r²SCAN+D3(BJ) gives a Nb-on-In substitution in indium gallium sulfide (InGaS$_3$) in #169 (on 1 of 6 sublattice sites) a substitution energy of 0.20 eV.
GGA-PBEsol predicts that a P-on-Se substitution (next to 4 In) in magnesium manganese indium selenide (MgMnIn$_4$Se$_8$) in #160 (on 1 of 16 sublattice sites) (remark: not the ground state) has an electronic density of states near the Fermi level (within about 0.4 eV) of 0.172 states/eV per atom, a spin polarization ratio near the Fermi energy of 67.82 %, a net μ$_{spin}$ per cell of 8.937 μ_B and a highest spin moment of any atom of 4.008 μ_B.
SCAN+rVV10 gives W substituting for Mg in wurtzite MgTe in P63mc (1 in 36) a net μ$_{spin}$ per cell of 4 μ_B and a highest spin moment of any atom of 2.628 μ_B.
r2SCAN meta-GGA predicts that a (1 0 0) slab of ordered CsCl$_{0.75}$Br$_{0.25}$ in #139 (d$_{slab}$ = 7.0 Å) has an E$_{vac}$ − E$_{CBM}$ of 0.72 eV.
v2-sregTM gives niobium iron boride (NbFeB$_4$) in #191 an electronic density of states near the Fermi level (within about 0.4 eV) of 0.363 states/eV per atom.
HSE06 hybrid DFT predicts that a (1 0 0) slab of lanthanum palladium manganese germanide (LaPdMnGe$_2$) in #119 (d$_{slab}$ = 6.4 Å) has an electronic density of states near the Fermi level (within about 0.2 eV) of 0.396 states/eV per atom, a spin polarization ratio near the Fermi energy of 24.26 % and a highest spin moment of any atom of 4.136 μ_B.
SevenNet-0 (machine-learned potential) gives barium strontium tantalum oxide (Ba$_2$SrTaO$_6$) in #12 a lowest zone-center optical phonon frequency (negative if imaginary) of 43.14 1/cm.
HSE06 hybrid DFT predicts that a (1 0 0) slab of Nb$_3$WMo$_2$ intermetallic in #65 (d$_{slab}$ = 6.8 Å) (remark: doubtful: the cells may differ in a second way, such as a distortion that only some of them made, so their differences needn't come from the stated change) has an E$_{vac}$ − E$_F$ of 4.70 eV.
HISS predicts that a (0 1 0) slab of NiSiSe in #29 (d$_{slab}$ = 11.4 Å) has an ionization energy of 5.79 eV.
mBEEF gives a (0 0 1) slab of scandium silver telluride (ScAgTe$_2$) in #113 (d$_{slab}$ = 9.1 Å) (remark: doubtful: it includes the strain energy of another functional's geometry) a surface energy of 0.25 J/m².
r2SCAN meta-GGA gives a Bi-on-Ge substitution in YAlGeO$_5$ in #55 (on 1 of 4 sublattice sites) an a-axis length of 7.316 Å, a unit cell dimension b of 8.466 Å, a unit-cell edge length c of 5.721 Å, an avg. dopant–NN distance (5 neighbors) of 2.116 Å and a relative variation of the volume per atom of 4.624 %.
MACE-MPA-0 (machine-learned potential) gives a (0001) slab of Ir$_4$Ni intermetallic in #166 (d$_{slab}$ = 10.7 Å) a surface energy of 2.61 J/m².
r2SCAN meta-GGA gives KAu$_2$PSe$_4$ in #23 an average volume per atom of 28.5 A^3/atom.
r²SCAN-L gives rhombohedral BiAlO3 in R3c a calculated max. energy gap near E$_F$ of 3.131 eV and a calculated highest occupied to lowest unoccupied eigenvalue gap of 3.131 eV.
r2SCAN meta-GGA gives a (1 0 0) slab of Mo$_6$Ag intermetallic in #69 (d$_{slab}$ = 7.8 Å) an E$_{vac}$ − E$_F$ of 3.97 eV.
r2SCAN meta-GGA predicts that a (1 0 0) slab of calcium cobalt nickel silicide (CaCoNiSi$_2$) in #119 (d$_{slab}$ = 7.7 Å) (remark: doubtful: the cells may differ in a second way, such as a distortion that only some of them made, so their differences needn't come from the stated change) has an average nearest-neighbor distance ⟨d$_{NN}$⟩ of 2.329 Å, a distance between the top and bottom atomic planes of the slab of 6.333 Å and a min. internuclear distance of 2.149 Å.
DFT-LDA predicts that a (0 1 0) slab of ordered Mg$_{0.5}$Hg$_{0.5}$Se in #8 (d$_{slab}$ = 10.7 Å) (remark: doubtful: it includes the strain energy of another functional's geometry) has a surface energy of 0.42 J/m².
PET-OMat-S (machine-learned potential) predicts that Nb substituting for Zr in Rb2ZrCl2I4 in C2/m (1 in 4) has a substitution energy of 2.81 eV.
GAM gives a (11$\bar{2}$0) slab of CoPd intermetallic in #187 (d$_{slab}$ = 6.6 Å) an electronic density of states near the Fermi level (within about 0.2 eV) of 1.258 states/eV per atom, a spin polarization ratio near the Fermi energy of -79.29 % and a highest spin moment of any atom of 2.154 μ_B.
HSE03+SOC gives Pt4CuSn in C2/m an electronic density of states near the Fermi level (within about 0.2 eV) of 0.381 states/eV per atom.
PET-OMat-S (machine-learned potential) predicts that a (1 1 0) slab of L21 TiFe$_2$Ga (d$_{slab}$ = 4.1 Å) has a surface energy of 1.85 J/m².
SG4 predicts that a Ti-on-Nb substitution in MgNbPd$_6$ intermetallic in #123 (on 1 of 4 sublattice sites) has an electronic density of states near the Fermi level (within about 0.4 eV) of 0.624 states/eV per atom.
optB88-vdW gives Ti$_8$AgPdZn$_2$ intermetallic in #139 (remark: doubtful: it includes the strain energy of another functional's geometry) a mixing enthalpy with respect to P4/mmm Ti$_4$AgZn and P4/mmm Ti$_4$PdZn of 6.115 meV atom⁻¹.
rMS-RPBEl gives MgNiSi in Pnma an electronic density of states near the Fermi level (within about 0.4 eV) of 0.354 states/eV per atom.
HSE06 hybrid DFT predicts that a (1 0 0) slab of Ca$_3$Mg$_2$Al$_7$ intermetallic in #12 (d$_{slab}$ = 13.8 Å) has an electronic density of states near the Fermi level (within about 0.2 eV) of 0.351 states/eV per atom.
HSE06+D3(BJ) gives P substituting for S (site 2 of 3) in In2S3 in Pbam (1 in 24) (remark: doubtful: it includes the strain energy of another functional's geometry) a substitution energy of 2.24 eV.
GGA-PBEsol gives a neutral Hf-on-Mg antisite (site 2 of 2) in Mg3HfZr12 in P4/mmm (32-atom cell, from the pure elements) a defect formation enthalpy ΔH$_f$ of 0.26 eV.
GGA-PBEsol gives neutral Cu in an interstitial position in cesium sodium vanadium oxide (Cs$_2$NaVO$_4$) in #11 (32 atoms per supercell, pure elements as reference) a defect formation enthalpy ΔH$_f$ of 3.30 eV.
PBEsol+D3(BJ) gives a Cl-on-O substitution (1-fold site) in SeO$_2$ in #19 (on 1 of 16 sublattice sites) a net μ$_{spin}$ per cell of 1 μ_B and a highest spin moment of any atom of 0.515 μ_B.
OFR2 gives Sn substituting for In (next to 3 Co, 3 Cu and 3 In) in CoCuIn2 in P6/mmm (1 in 18) an electronic density of states near the Fermi level (within about 0.4 eV) of 0.558 states/eV per atom, a spin polarization ratio near the Fermi energy of -47.12 %, a net μ$_{spin}$ per cell of 11.86 μ_B and a highest spin moment of any atom of 1.415 μ_B.
r2SCAN meta-GGA gives a neutral P vacancy in InB4N4P in R3m (40-atom cell) an average nearest-neighbor outward relaxation at the defect site of 0.061 Å and a greatest distance moved by any host atom of 0.202 Å.
GGA-PBEsol gives Hf2Co4Ga3 in C2/m an electronic density of states near the Fermi level (within about 0.2 eV) of 0.499 states/eV per atom, a spin polarization ratio near the Fermi energy of 43.28 % and a highest spin moment of any atom of 0.478 μ_B.